Sr$_{5}$Se$_{4}$Te (I4/m, tetragonal) was studied in DFT-r2SCAN, where its hole mass (harmonic mean over directions) equals 0.455 m_e, its shear modulus (Hill average) equals 27.95 GPa, its Young's modulus (Hill average) equals 68.70 GPa, its elastic constant C11 equals 90.74 GPa and its elastic constant C12 equals 22.13 GPa.

Within DFT (LDA), C$_{6}$H$_{9}$N$_{3}$S$_{2}$ (P2$_{1}$, monoclinic) (+3% biaxial strain in the (001) plane) (remark: doubtful) is found to have a hole mass (harmonic mean over directions) of 7.569 m_e.

tetragonal SrSnO$_{3}$ was studied in r2SCAN+D3(BJ) (remark: doubtful), where its hole mass (harmonic mean over directions) equals 1.783 m_e.

VPO$_{5}$ (P4$_{2}$/mbc, tetragonal) (-1% uniaxial strain along [001]) was studied in DFT-PBEsol, where its hole mass (harmonic mean over directions) equals 3.688 m_e, its energy relative to the unstrained cell equals 0.673 meV/atom and its uniaxial stress, positive in tension equals -1.632 GPa.